First-principles data

When rhombohedral ScZr2Ag6 (R-3m) is calculated with r²SCAN, the plasma frequency is 3.85 eV, the rms Fermi velocity is 3.75 ×10⁵ m/s, the resistivity times mean free path is 14.2 ×10⁻¹⁶ Ω m², the lowest plasma frequency is 3.83 eV, the highest plasma frequency is 3.86 eV and the resistivity times mean free path along best axis is 13.6 ×10⁻¹⁶ Ω m². We ran r²SCAN on double perovskite Ba2InSbO6 and found that its bulk modulus is 149 GPa. When monoclinic K2NdP5O15 (Cc) is calculated with r²SCAN, the mean Bader basin volume (K) is 20.7 Å³, the mean Bader basin volume (Nd) is 16.3 Å³, the mean Bader basin volume (P) is 2.9 Å³ and the mean Bader basin volume (O) is 16.6 Å³. We ran r²SCAN on Fe2CoAl (Pmmm) and found that its mean Bader basin volume (Fe) is 12.8 Å³, its mean Bader basin volume (Co) is 15.1 Å³ and its mean Bader basin volume (Al) is 6.4 Å³.